First-principles data

DFT (PBEsol) gives magnesium-doped Hf0.5Zr0.5O2 in the polar Pca2_1 phase, Mg on 6.25% of cation sites with compensating V_O on 3.12% of O sites (σ = 0, Hf15Zr15Mg2O62 SQS (one configuration), lowest path found for P reversal of 32 f.u., no constraint on the path) (remark: not checked against measurements) a switching barrier of 23.9 meV per formula unit.

r2SCAN meta-GGA gives indium diffusion by exchange with a vacancy in tetragonal titanium trialuminide (TiAl3) (#139) (substitutional on the Al site, paired with V_Al) a Bader charge of In (at the transition state) of -1.03 e, a magnetic moment of In (at the transition state) of 0.0 μB, a relaxation volume (at the transition state) of 5.3 Å³, a shortest In-Al distance (at the transition state) of 2.75 Å and a shortest In-Ti distance (at the transition state) of 2.87 Å.